compound; case; theory; C-H separation at the saddle point for the dissociating bond [angstrom]; transition-state imaginary-mode wavenumber with immobile slab atoms, sign dropped [1/cm]; net Bader charge on the adsorbate in the activated complex [e]; zero-point energy correction to the forward activation energy [eV]
decomposition of surface-bound CH₃CH(CH₃)OH to surface-bound CH₃CH(CH₂)OH and H on Rh(111) with 6.0 coadsorbed Cl atoms per nm²; surface cell area 1.01 nm²; rev-vdW-DF2; 1.56; 679; 0.07; -0.16